Calculated properties

crystal & case & functional & remark & result \\
\hline
thermal Ru ALD on Ru(0001) with Ru(cod)(CO)3 as the precursor and then HCOOH as the co-reactant & doses: 10 Pa for 2 s then 100 Pa for 10 s, with 5 s purges, cod: 1,5-cyclooctadiene & a mean-field microkinetic model on optB88-vdW//rev-vdW-DF2 (worse than guessing on published processes) & this model missed its lab check; the model has no sink for the precursor's carbon, so any that stays limits growth; no growth of Ru, with solid C favoured; that may be false, as this functional puts deposition too far uphill & net Ru growth per cycle (100 °C) 0.00 atoms/nm²; net Ru growth per cycle (200 °C) 0.00 atoms/nm² \\
thermal ALD of RuSi on Ru/Si-terminated CsCl-type RuSi(110) from Ru(CO)5, then Si3H8 & doses: 10 Pa for 2 s then 100 Pa for 10 s, with 5 s purges & a mean-field microkinetic model on rev-vdW-DF2 (worse than guessing on published processes) & this model missed its lab check; growth from the precursor alone may be false; the model has no sink for the precursor's carbon, so any that stays limits growth; unlimited, CVD-like growth from an endless supply of gas, off the film's composition, with solid SiC favoured & net Ru growth per cycle (100 °C) 1.3 atoms/nm²; net Si growth per cycle (100 °C) 1.9 atoms/nm² \\